Q: What does r²SCAN give for Al4P2AsSb [Pmm2] (-1% equibiaxial strain in (010))?
A: The lowest zone-center optical phonon frequency (negative if imaginary) is 76.02 cm^-1.